DFT results

Within r2SCAN, LaKSeTe (R3m) is found to have a bulk modulus B of 30 GPa.